Zr₂HfSe₃Te₃ (Cm, #8); DFT-LDA (remark: doubtful: it includes the strain energy of another functional's geometry); ΔH_f -1.11 eV/atom
PbCaF₆ (R3̄, #148); DFT (r2SCAN); ΔH_f -2.91 eV/atom